DFT results

Task: estimate the PET-OMAD-S (machine-learned potential) result for body-centered cubic molybdenum (+1.6% (110) biaxial strain).
Answer: elastic strain energy 8.698 meV per atom and average of the two in-plane principal stresses (tension taken as positive) 5.500 GPa